Computed values

PBEsol predicts that v_{Zn}^{×} in Zn4Pt2Rh [I4/mmm] (28-atom cell) has an average DOS within approximately ±0.4 eV of the Fermi level of 0.296 states/eV per atom.
r2SCAN+D3(BJ) predicts that a 2D sheet of Pd2GeO6 [C2/m] (1 layer) has a m_h* (harmonic average over directions) of 3.214 m_0.
r2SCAN predicts that the (110) surface of Au5In [P2/m] (5.7 Å film) (remark: doubtful: the cells may differ in a second way, such as a distortion that only some of them made, so their differences needn't come from the stated change) has a work function Φ of 4.82 eV.
PBEsol predicts that the (10-10) surface of Y3Co2 [P-3m1] (11.9 Å film) has a surface formation energy of 1.56 J/m2.
r2SCAN gives P_{N} in Hf2N2O [I4/mmm] (1 in 10) a lattice parameter a of 4.075 Å, a cell length c of 10.82 Å, a mean distance between the dopant and its 4 nearest neighbours of 2.390 Å and a ΔV_atom/V_atom of 4.845 %.
r2SCAN gives GaInAg2Sr [Imm2] a mean atomic volume of 23.6 Å3/atom.
PBEsol predicts that Rb4GaI5 [I4] has a softest optical mode frequency at q = 0 (negative if unstable) of 29.06 cm-1.
r2SCAN+rVV10 predicts that CoFe5Ge6 [P2/m] has an average DOS within approximately ±0.4 eV of the Fermi level of 0.645 states/eV per atom, a spin polarization near E_F of -19.36 % and a maximum atom-resolved spin moment of 2.383 μB.
HISS gives Ni6In2C [Fm-3m] an average DOS within approximately ±0.4 eV of the Fermi level of 0.337 states/eV per atom.
MS-PBEl gives AlGeO3 (10-10) [P-31m] (16.8 Å film) a VBM depth below vacuum of 6.59 eV.
r2SCAN-L gives V3Nb3C4 [Amm2] a ΔH_f of -0.21 eV atom⁻¹.
rVV10 gives Se substituting for Te in TaSiTe [P4/nmm] (1 in 8) an average DOS within approximately ±0.4 eV of the Fermi level of 0.440 states/eV per atom.
HSE06 predicts that N_{O} in a sheet of TeO3 (1 in 24) (remark: doubtful: it includes the strain energy of another functional's geometry) has an energy of substitution of 4.54 eV.
HSE03 predicts that β-U2N3 has a maximum atom-resolved spin moment of 1.245 μB.
HSE06 predicts that ScAg2In [Fm-3m] (remark: doubtful) has an average DOS within approximately ±0.4 eV of the Fermi level of 0.371 states/eV per atom.
r2SCAN gives Ir_{Zr}^{×} in Ir6TaZr [P4/mmm] (32-atom cell) a mean radial shift ⟨Δr⟩ of the defect's first neighbours (negative if inward) of -0.056 Å and a largest displacement magnitude among host-lattice atoms of 0.072 Å.
r2SCAN gives Ba_{La} in Al4Sc5La [P4/mmm] (1 in 4) an average DOS within approximately ±0.4 eV of the Fermi level of 0.624 states/eV per atom.
PBEsol gives Se_{Sb} (next to 4 In and 2 Sb) in Ga3In2Sb5 [F222] (1 in 15) an average DOS within approximately ±0.4 eV of the Fermi level of 0.401 states/eV per atom.
HSE06 predicts that GeSi2 (101) [I4_1/amd] (15.2 Å film, hydrogen-capped) has a film thickness t between the outermost non-hydrogen atom centers of 14.19 Å and a d_min (non-H atoms only) of 2.345 Å.
r2SCAN predicts that Co_{Nb} in Nb2O5 [P-1] (1 in 8) has a total spin magnetic moment of the cell of 4 μB and a maximum atom-resolved spin moment of 2.230 μB.
HSE06 predicts that Ca3Pt3Cu [Cmcm] has an average DOS within approximately ±0.4 eV of the Fermi level of 0.298 states/eV per atom.
HSE06 predicts that Pt4Rb2SeS5 [Cm] has a mean atomic volume of 25.1 Å3/atom.
PBEsol gives Ta5HfN6 [P-3m1] an average DOS within approximately ±0.4 eV of the Fermi level of 0.305 states/eV per atom.
BEEF-vdW predicts that Au_{V} in GaV2C MAX phase (1 in 16) (remark: doubtful: it includes the strain energy of another functional's geometry) has an energy of substitution of 3.69 eV.